* CsRb3Zn2Sn2 (space group Pm), Al substituting for Zn, 1 in 8: PBEsol ΔE_sub 0.48 eV
* α-Sr2VO4 (space group I4/mmm), Sb substituting for V, 1 in 5: PBEsol+DMFT highest long-lived on-site d-electron moment in the paramagnetic (PM) phase 1.069 μ_B, max. d-shell μ_inst 1.677 μ_B
* BaPdSb2 (space group P21/m), neutral B interstitial, 32-atom cell: MGGAC density of electronic states g(E) within roughly 0.4 eV on either side of the Fermi level 0.361 states/eV per atom
* As (space group P3̄m1), 2D sheet, 1L: r2SCAN+D4 ionisation energy 5.67 eV
* SrMg5 (space group P6/mmm): MS-PBEl (remark: doubtful: it includes the strain energy of another functional's geometry) formation enthalpy -0.04 eV/atom
* NaSrAs (space group F-43m): SOGGA ε_s 10.3
* Co5InAl4 (space group P4/mmm): PBEsol bulk modulus B_0 183 GPa
* Ag₃Te (space group Pm3̄m), Au_Ag, 1-in-24 replacement: PET-OMat-S (machine-learned potential) ΔE_sub 0.09 eV
* Ca₂CuGa₃Al₄ (space group P4̄m2), neutral V_Ca, vs. pure elements, 30 atoms/cell: r2SCAN formation enthalpy 2.80 eV
* Sr₄Sb₂N (space group I4/mmm), (1 0 0) face, 5.0-Å-thick slab: r2SCAN+SOC (remark: doubtful: it includes the strain energy of another functional's geometry) surface energy γ 0.61 J/m²
* NbMnFeAl (space group F4̄3m), (1 1 0) face, 4.2-Å-thick slab: r2SCAN+SOC (remark: doubtful: it includes the strain energy of another functional's geometry) surface energy γ 1.82 J/m²
* Pu (space group Fddd), (010) surface, 9.7 Å film: r2SCAN surface energy γ 2.10 J/m²